Calculations on Mn2PdO6 in P-31m with r2SCAN+U+rVV10 yield a bulk modulus of 77 GPa. With r²SCAN, we obtain for Mg2PdAl6 in P-3m1, No. 164 a bulk modulus of 82 GPa.